First-principles data

| compound | case | theory | remark | result |
|---|---|---|---|---|
| SiH4 adsorbed on chlorinated rutile TiO2(110), with 2.6 terminal Cl and 2.6 bridging Cl per nm² | coverage 0.87 per nm², intact | RPA@PBEsol//r²SCAN+rVV10 | not checked against measurements; depends on the slab's thickness; at best metastable, as a reacted form is lower in r2SCAN+rVV10 | ΔE_ads (negative means binding) -0.43 eV |
| Ru(0001)-(2×2) with 0.25 ML of O in hcp sites | surface Ru atom (bonded to O and 9 Ru, and to O of the adsorbate; 1.1 Å below the adsorbate-free surface's top heavy atom; one of 2 alike) beside intact adsorbed O2, surface concentration Γ = 0.99 nm⁻² | PBEsol ΔSCF on r²SCAN+rVV10 geometries | at best metastable, as a reacted form is lower | Ru 3d5/2 core-level binding energy relative to EF (calibrated against one experimental peak) 280.23 eV; EB(Ru 3d5/2) − EB(substrate Ru 3d5/2) 0.24 eV |
| Ruddlesden-Popper Sr2HfO4 | (001) film at +2% biaxial strain, space group P42/ncm, the ideal Ruddlesden-Popper cell's axes a ≤ b, single domain at 0 K and fixed strain | LDA | not checked against measurements | cross-plane relative permittivity εr from the D–E chord between ±1 MV/cm 12.8; out-of-plane polarization change ΔP⊥ under an applied field of 1 MV/cm 1.05 μC cm⁻²; electrostatic energy density stored at 1 MV/cm along the film normal 0.52 J/cm³ |
| CF4 adsorbed on Co(0001) | - | r²SCAN+rVV10//rev-vdW-DF2 | the same calculation in rev-vdW-DF2 missed its lab check on binding energies | G_ads (harmonic), 10 Pa, 200 °C 0.83 eV; G_ads (harmonic), 10 Pa, 300 °C 1.04 eV; G_ads (harmonic), 10 Pa, 400 °C 1.23 eV |